First-principles data

Calculations on Ru2 Ta1 (Fd-3m) with OFR2 yield a N(E) within ~0.4 eV of E_F of 1.146 states/eV per atom.
With GGA-PBEsol, we obtain for ordered Zr0.75Ti0.25Sb0.5As0.5 (P3m1) a N(E) within ~0.4 eV of E_F of 0.361 states/eV per atom.
Calculations on Zr3TiSeTe7 (P3m1) with r2SCAN+SOC yield a N(E) within ~0.4 eV of E_F of 0.385 states/eV per atom.
With r²SCAN, we obtain for the V_Ga^{×} defect (site 1 of 5) in Ga7 Pd1 Y2 (P4mm) (supercell size: 30 atoms) a N(E) within ~0.4 eV of E_F of 0.312 states/eV per atom.
Calculations on a neutral Pd vacancy (4-fold site) in Pd2P (P31m) (27-atom cell) with rMS-RPBEl yield a N(E) within ~0.4 eV of E_F of 0.509 states/eV per atom.
Calculations on Ga8N3P3Sb2 (Pm) with HSE yield a N(E) within ~0.4 eV of E_F of 0.054 states/eV per atom.
With AM05, we obtain for L21 NbRu2Al a N(E) within ~0.4 eV of E_F of 0.127 states/eV per atom.
With r2SCAN+D3(BJ)-ATM, we obtain for Ca3 N1 Zn1 (Pm-3m) a N(E) within ~0.4 eV of E_F of 0.571 states/eV per atom.